Computed values

Q: What does DFT-r2SCAN give for a vacancy of Zr next to interstitial H in ZrSiO4 (I41/amd) (charge -3, C1 symmetry)?
A: The H-O bond distance at the defect site is 0.975 Å, the H···A distance (A = nearest acceptor faced by the defect H, here O) is 2.151 Å and the net μ<sub>spin</sub> is 0 μ_B.